{"formula": "MgZn4SSe4", "sg": "R3m", "case": "+1.5% (10-10) biaxial strain, out-of-plane dimension fixed", "xc": "MACE-MPA-0 (machine-learned potential)", "energy relative to the unstrained cell [meV/atom]": 4.238, "mean in-plane stress, positive in tension [GPa]": 1.843}
{"formula": "RbCdCO3F", "sg": "P-6m2", "xc": "PBEsol", "remark": "doubtful", "hole mass (harmonic mean over directions) [m_e]": 5.568}
{"formula": "LaFCl2", "sg": "R3m", "case": "+0.5% axial strain in the [1-100] direction", "xc": "rev-vdW-DF2", "volume [Å³ per atom]": 24.0}
{"formula": "SnSeTe", "sg": "C2/m", "xc": "LDA", "volume [Å³ per atom]": 27.0}